Computed values

Cu3K2O12Se4 in #2 / Boltzmann equation in r2SCAN+U (remark: without scattering by spins) / ratio of the best direction's lattice thermal conductivity to the worst's at 300 K by the Boltzmann equation in r2SCAN+U 3.34 / lattice thermal conductivity in its worst direction at 300 K by the Boltzmann equation in r2SCAN+U 0.76 W/(m K) / mean lattice thermal conductivity in r2SCAN+U at 300 K 1.40 W/(m K)
Mn4Si7 in #116 / r²SCAN / magnetic moment 0.0 μB/atom
HfNb5Ta2 in #123 / r²SCAN / magnetic moment 0.0 μB/atom
α-mercurous molybdate in #15 / an independent-particle absorption spectrum (r2SCAN, shifted to HSE06's gap) / calculated height of the onset of absorption above the band gap 0.12 eV / birefringence at 589 nm 0.637 / refractive index at 589 nm 2.67
Sr9W4O21 in R-3c / r²SCAN / volume 15 Å³/atom
O12Tb4Ti3 in #2, (01-1) slab / r²SCAN / surface energy 1.2 J/m2
Ag2BaMg3 in #191 / r²SCAN / density 4.62 g/cm³ / energy above competing phases 6 meV/atom / cohesive energy 2.35 eV/atom / states at Fermi level 0.52 per eV per atom
NbO5PbTl3 in #8 / HSE (remark: without LO-TO splitting) / highest zone-center phonon 681 cm-1
BaLaS4Sc2Se2Tl in #9 / r²SCAN / magnetic moment 0.0 μB/atom
AlB2 in P6/mmm, (0001) surface / r²SCAN / surface energy 1.0 J/m2
B2O6UV in #148 / r2SCAN+U / largest atomic moment 2.24 μB / magnetisation 0.53 T / lead of parallel spins over the best other order 9 meV per magnetic atom
Be2GeO4 in #122 / DD-r2SCANH with spin-orbit coupling / excess of the least direct gap over the band gap by DD-r2SCANH 0.01 eV
Pr22ThOs7Tl4 in Cmc21 / r²SCAN (remark: 4f moments left out) / magnetic moment 0.0 μB/atom
Ba3FGaHN3 in #2 / r²SCAN / magnetic moment 0.0 μB/atom
InTe4Tl3 in #121, temperature: 600, bands: hse06, carriers: electrons, doping: 19 / strained cells' levels (r2SCAN, without spin-orbit coupling) / electrons' deformation potential 1.0 eV
B8DyNi2Pa in #44 / r²SCAN / formation energy -0.6 eV/atom